Calculated properties

Fe2CoPtNi2 (P4mm), -1.6% biaxial strain in the (110) plane by optB88-vdW => density of electronic states g(E) within roughly 0.2 eV on either side of the Fermi level 1.059 states/eV per atom, degree of spin polarisation around E_F -61.64 %, maximum local spin moment 2.672 μB
ScMo2B6 (P6/mmm) by PBEsol => density of electronic states g(E) within roughly 0.2 eV on either side of the Fermi level 0.412 states/eV per atom, isotropic shear modulus μ (Hill approximation) 195.8 GPa, VRH Young's modulus 477.4 GPa, elastic constant C11 589.8 GPa, elastic constant C12 108.2 GPa, elastic constant C13 203.2 GPa